Computed values

r²SCAN+rVV10 run on BuSH adsorbed on W(110), with half a layer of O in threefold hollows (2×1), 0.88 intact molecules per nm² (remark: at best metastable, as a reacted form is lower in r2SCAN+rVV10) finished: shortest S-W bond length between adsorbate and surface = 2.44 Å, largest change in S-C bond length on adsorption = 0.037 Å, largest change in S-H bond length on adsorption = 0.010 Å